Q: What does r2SCAN+U give for BiO$_9$Pu$_2$Rb$_3$ in C2, #5?
A: The mean Bader basin volume (Rb) is 23.5 Å³, the mean Bader basin volume (Bi) is 18.8 Å³, the mean Bader basin volume (Pu) is 14.2 Å³ and the mean Bader basin volume (O) is 15.2 Å³.

Q: What does r2SCAN give for AsPt$_4$Sb$_3$Sr$_2$ in P-4m2, #115?
A: The mean Bader basin volume (Sr) is 18.9 Å³, the mean Bader basin volume (Pt) is 25.0 Å³, the mean Bader basin volume (Sb) is 22.7 Å³ and the mean Bader basin volume (As) is 20.3 Å³.